| Crystal | Case | Method | Remark | Result |
|---|---|---|---|---|
| α-quartz SiO2(0001) with a silanol number of 9.7 OH/nm² (all geminal) | etch step (*O)SiF3 + ClF3(g) → *OClF2 + SiF4(g) (ClF3 breaking the last Si-O back bond; once the site has reacted with 1 HF), simulation cell of 1.44 nm² | HSE06-D3(BJ)//r2SCAN+rVV10 | r2SCAN+rVV10 missed its lab check on barriers; a lower path may exist | activation barrier relative to the adsorbed reactants 1.44 eV; transition-state energy minus the sum of the isolated reactant energies 1.12 eV; backward activation energy Ea,b (adsorbed products as reference) 1.09 eV |
| mono-F-terminated Ge(110), one F per top-layer Ge | etch step (*Ge)(*GeF)2GeF + NH3(g) → (*Ge)(*GeF)2Ge(NH2) + HF(g) (NH3 replacing F), surface area of 1.36 nm² per cell | ωB97M-V//r2SCAN+rVV10 | r2SCAN+rVV10 missed its lab check on barriers | activation barrier relative to the adsorbed state 0.69 eV; relative energy of the transition state, with the separated reactants as zero -0.23 eV; Ea,reverse relative to an intermediate 0.29 eV; Ea,overall (largest rise from any state to a later one, incl. desorption) 1.01 eV |